Within HSE06 on r2SCAN geometries, interstitial Si in the core of the full 60° dislocation of cubic Si [Fd-3m] (Burgers vector 1/2⟨110⟩, line along ⟨110⟩, glide plane (111), core structure: glide set, with a 5/7 ring and its core atoms paired along the line, one defect per 15.4 Å of line) (remark: the same calculation in r2SCAN missed its lab check) is found to have a binding energy to the dislocation (positive = attractive) at a Fermi level 0.23 eV above the VBM of 1.43 eV and a binding energy to the dislocation (positive = attractive) at a Fermi level 0.73 eV above the VBM of 2.40 eV.
Mg on Al's site at the perfect basal screw dislocation in AlN [P63mc] (Burgers vector 1/3⟨11-20⟩, line along ⟨11-20⟩, core structure: shuffle set, in the middle of a six-membered ring, one defect per 12.4 Å of line) was studied in r2SCAN (remark: this method missed its lab check in Si), where its binding energy to the dislocation in charge state -1 (positive = attractive) equals 0.92 eV and its binding energy to the dislocation in charge state 0 (positive = attractive) equals 1.39 eV.
Within HSE06 on r2SCAN geometries, Ga_Si at the Si core of the vacancy-type Frank partial dislocation in hexagonal SiC [P6_3mc] (4H polytype, b = 1/4[0001], line direction ⟨11-20⟩, fault plane (0001), lowest-energy core found, one defect every 12.3 Å along the line) (remark: the same calculation in r2SCAN missed its lab check in Si; the clean core has a lower form, which was corrected for) is found to have a binding energy to the dislocation (positive = attractive) at a Fermi level 0.59 eV above the VBM of 2.92 eV and a binding energy to the dislocation (positive = attractive) at a Fermi level 2.27 eV above the VBM of 0.77 eV.
Within RPBE on PBEsol geometries, P on Ta's site at the ⟨100⟩ edge dislocation in Ta [Im-3m] (Burgers vector ⟨100⟩, line along ⟨011⟩, glide plane (011), one defect per 9.3 Å of line) (remark: the same calculation in r2SCAN missed its lab check) is found to have a defect–dislocation binding energy, positive for attraction of 2.88 eV.
Within r2SCAN, Ge on As's site at the Ga core of the 30° Shockley partial in GaAs [F-43m] (Burgers vector 1/6⟨112⟩, line along ⟨110⟩, glide plane (111), core structure: glide set, with its core atoms paired along the line, one defect per 16.0 Å of line) (remark: this method missed its lab check in Si; includes the potential of a charged line, which depends on the cell) is found to have a binding energy to the dislocation (positive = attractive) at a Fermi level 0.18 eV above the VBM of 0.58 eV and a binding energy to the dislocation (positive = attractive) at a Fermi level 0.88 eV above the VBM of 0.06 eV.
C_i at the 90° Shockley partial in cubic C [Fd-3m] (Burgers vector 1/6⟨112⟩, line along ⟨110⟩, glide plane (111), core structure: glide set, with the double-period reconstruction, one defect per 10.1 Å of line) was studied in r2SCAN (remark: this method missed its lab check in Si), where its binding energy to the dislocation in charge state 0 (positive = attractive) equals 7.32 eV, its binding energy to the dislocation in charge state +1 (positive = attractive) equals 7.56 eV and its binding energy to the dislocation in charge state -1 (positive = attractive) equals 8.23 eV.
Co_Ga at a perfect a-type screw dislocation in the basal plane in hexagonal GaN [P6_3mc] (Burgers vector 1/3⟨11-20⟩, line along ⟨11-20⟩, core structure: shuffle set, in the middle of a six-membered ring, one defect per 12.7 Å of line) was studied in r2SCAN (remark: this method missed its lab check in Si), where its binding energy to the dislocation in charge state -1 (positive = attractive) equals 0.69 eV, its binding energy to the dislocation in charge state +1 (positive = attractive) equals 0.80 eV and its binding energy to the dislocation in charge state 0 (positive = attractive) equals 0.66 eV.
O interstitial at the 1/3⟨11-20⟩{1-100} edge dislocation in hexagonal Zr [P6_3/mmc] (Burgers vector b = 1/3⟨11-20⟩, dislocation line ∥ [0001], glide plane (1-100), defect spacing along the line 10.2 Å) was studied in PBEsol (remark: the same calculation in r2SCAN missed its lab check in other metals), where its defect–dislocation binding energy, positive for attraction equals 0.09 eV.
Within HSE06 on r2SCAN geometries, Fe_Ga at the Sb core of the 30° Shockley partial dislocation in cubic GaSb [F-43m] (Burgers vector 1/6⟨112⟩, line along ⟨110⟩, glide plane (111), core structure: glide set, with its core atoms paired along the line, one defect per 17.3 Å of line) (remark: the same calculation in r2SCAN missed its lab check in Si; one charge is missing in this method; includes the potential of a charged line, which depends on the cell; an electronic state is unsure) is found to have a binding energy to the dislocation (positive = attractive) at a Fermi level 0.1 eV above the VBM of 0.45 eV and a binding energy to the dislocation (positive = attractive) at a Fermi level 0.65 eV above the VBM of 0.45 eV.
Within r2SCAN, interstitial Li at the core of the 90° Shockley partial dislocation with P core atoms in cubic InP [F-43m] (Burgers vector 1/6⟨112⟩, line along ⟨110⟩, glide plane (111), core structure: glide set, with the double-period reconstruction, one defect per 16.7 Å of line) (remark: this method missed its lab check in Si; includes the potential of a charged line, which depends on the cell) is found to have a binding energy to the dislocation (positive = attractive) at a Fermi level 0.49 eV above the VBM of -0.10 eV and a binding energy to the dislocation (positive = attractive) at a Fermi level 1.03 eV above the VBM of 0.55 eV.
Within r2SCAN, O_As at the Al core of the 30° Shockley partial dislocation in cubic AlAs [F-43m] (Burgers vector 1/6⟨112⟩, line along ⟨110⟩, glide plane (111), core structure: glide set, with its core atoms paired along the line, one defect per 16.1 Å of line) (remark: this method missed its lab check in Si; includes the potential of a charged line, which depends on the cell) is found to have a binding energy to the dislocation (positive = attractive) at a Fermi level 0.69 eV above the VBM of 1.11 eV and a binding energy to the dislocation (positive = attractive) at a Fermi level 1.4 eV above the VBM of 1.05 eV.
Cd_Al at the P core of the 30° Shockley partial dislocation in cubic AlP [F-43m] (Burgers vector 1/6⟨112⟩, line along ⟨110⟩, glide plane (111), core structure: glide set, with its core atoms paired along the line, one defect per 15.5 Å of line) was studied in HSE06 on r2SCAN geometries (remark: the same calculation in r2SCAN missed its lab check in Si; includes the potential of a charged line, which depends on the cell), where its binding energy to the dislocation in charge state -1 (positive = attractive) equals 0.64 eV.